{"formula": "interstitial H in amorphous In-Sn-Zn oxide (In:Sn:Zn = 3:1:2)", "xc": "HSE06 + transition-state theory with r2SCAN prefactors", "remark": "a learned potential made the glass; the activation energy is too high, to judge by measurements on In-Ga-Zn oxides", "inter-sample standard deviation of the diffusivity activation energy, charge state +1, between 100 and 400 °C [eV]": 0.07}
{"formula": "interstitial H in non-crystalline In-Ga oxide of metal ratio In:Ga = 1:5", "xc": "HSE06 + transition-state theory with r2SCAN prefactors", "remark": "a learned potential made the glass; the activation energy is too high, to judge by measurements", "inter-sample standard deviation of the diffusivity activation energy, charge state +1, between 100 and 400 °C [eV]": 0.13}